| Formula | Case | Method | Remark | Result |
|---|---|---|---|---|
| W diffusion along the coincidence interface of Mo(110) with Si-terminated 3C-SiC(111) | matched at 6:5 surface cells, rotated by 19.5°, SiC strained by 2.3% and 0.2% | RPBE | the same calculation in r2SCAN missed its lab check; an idealized interface | energy of the substitutional W above the most stable state of W there 0.00 eV; energy of the pair of substitutional W and a vacancy on Mo sites above the most stable state of W there 1.01 eV; energy of the W interstitial or interstitialcy above the most stable state of W there 1.88 eV |
| bulk diffusion of W in Mo | - | RPBE | the same calculation in r2SCAN missed its lab check | energy of the substitutional W above the most stable state of W there 0.00 eV; energy of the pair of substitutional W and a vacancy on Mo sites above the most stable state of W there 2.76 eV |